- InAuMg₂ (Pmm2): PET-OMat-S (machine-learned potential) formation energy -0.25 eV/atom
- GaIn₂Se₃ (P3̄m1): revPBE formation energy -0.37 eV/atom
- Mo2BC (I-4m2): DFT (PBE) (remark: doubtful: it includes the strain energy of another functional's geometry) formation energy 0.06 eV/atom
- beta-RuTa: TPSS (remark: doubtful: it includes the strain energy of another functional's geometry) formation energy -0.27 eV/atom